When Ti3O5 (space group C2/m) is calculated with r²SCAN, from the Fermi surface, the mean intraband plasma frequency is 2.49 eV.
When MnPdCuSn (space group R-3m, #166) is calculated with r²SCAN, from the Fermi surface, the mean intraband plasma frequency is 5.74 eV.
We ran r²SCAN+rVV10, from the Fermi surface on Sc4BI5 (space group C2/m, #12) and found that its mean intraband plasma frequency is 1.71 eV.
When LuPt2Te6 (space group P-3m1) is calculated with r²SCAN, from the Fermi surface, the mean intraband plasma frequency is 2.70 eV.
When TlWO3 (space group Pm-3m, #221) is calculated with r²SCAN, from the Fermi surface, the mean intraband plasma frequency is 5.16 eV.
We ran r²SCAN, from the Fermi surface on ThMn2Si2 (space group I4/mmm, #139) and found that its mean intraband plasma frequency is 2.37 eV.
When Sc3Ru3SiAs2 (space group P-62m) is calculated with r²SCAN, from the Fermi surface, the mean intraband plasma frequency is 3.73 eV.
We ran r²SCAN, from the Fermi surface on FeRhIr4 (space group P4/mmm) and found that its mean intraband plasma frequency is 5.77 eV.
When TaAlB4 (space group P6/mmm, #191) is calculated with r²SCAN, from the Fermi surface, the mean intraband plasma frequency is 4.91 eV.
We ran r²SCAN+rVV10, from the Fermi surface on ScHfI6 (space group R3) and found that its mean intraband plasma frequency is 0.98 eV.
We ran r²SCAN, from the Fermi surface on RuIr3B (space group R3m, #160) and found that its mean intraband plasma frequency is 6.47 eV.
When ReAlB (space group Cmcm, #63) is calculated with r²SCAN+rVV10, from the Fermi surface, the mean intraband plasma frequency is 4.48 eV.
When YOsB2 (space group Pnma, #62) is calculated with r²SCAN, from the Fermi surface, the mean intraband plasma frequency is 1.83 eV.
We ran r²SCAN, from the Fermi surface on Cs2Nb3Sn5I (space group P-6m2, #187) and found that its mean intraband plasma frequency is 3.19 eV.
We ran r²SCAN+rVV10, from the Fermi surface on Nb6C7 (space group P-3m1, #164) and found that its mean intraband plasma frequency is 3.48 eV.
We ran r²SCAN+rVV10, from the Fermi surface on BaGe6 (space group Cmcm, #63) and found that its mean intraband plasma frequency is 4.46 eV.
When CuTh2Te6 (space group P21/m, #11) is calculated with r²SCAN+rVV10, from the Fermi surface, the mean intraband plasma frequency is 3.77 eV.
We ran r²SCAN, from the Fermi surface on CaNbO3 (space group Imma) and found that its mean intraband plasma frequency is 4.17 eV.
We ran r²SCAN+rVV10, from the Fermi surface on Y3Tl5 (space group Cmcm, #63) and found that its mean intraband plasma frequency is 3.16 eV.
When Y2Tl2C (space group P-3m1, #164) is calculated with r²SCAN+rVV10, from the Fermi surface, the mean intraband plasma frequency is 4.14 eV.
When K2PdH3 (space group Immm, #71) is calculated with r²SCAN+rVV10, from the Fermi surface, the mean intraband plasma frequency is 3.37 eV.
When CsRh2Bi2 (space group I4/mmm, #139) is calculated with r²SCAN, from the Fermi surface, the mean intraband plasma frequency is 3.05 eV.
When Nd3HfSb5 (space group P63/mcm) is calculated with r²SCAN+rVV10, from the Fermi surface, the mean intraband plasma frequency is 3.24 eV.
We ran r²SCAN, from the Fermi surface on Zr3Ga5 (space group Cmcm, #63) and found that its mean intraband plasma frequency is 3.09 eV.